Computed values

| Crystal | Symmetry | System | Method | Computed energy band gap [eV] |
|---|---|---|---|---|
| SnGe3 | P-6m2 | -1% biaxial strain in the (0001) plane | LDA | 0.0 |
| lithium hydride | Fm$\bar{3}$m | (001) in-plane biaxial strain of -1% | GW (G0W0@PBE) | 4.7 |